Calculated properties

With DFT (r2SCAN), we obtain for Ca8Pd2Au (space group Cm) a mean Bader basin volume V_Bader of Ca of 21.4 Å3, a mean Bader basin volume V_Bader of Pd of 58.4 Å3 and a mean Bader basin volume V_Bader of Au of 58.1 Å3.
Calculations on NiS6F2 (space group C2/m) with r²SCAN+rVV10 yield a CB effective mass m_n* within the layers of 5.8 m_0, an electron DOS mass m_de of 9.0 m_0, a N_C (300 K) of 6.8e+20 per cm³, a gap to the next-higher conduction band in the same spin channel of 0.10 eV, an effective mass of a hole (m*_h) of 1.9 m_0 and an intralayer hole effective mass of 1.6 m_0.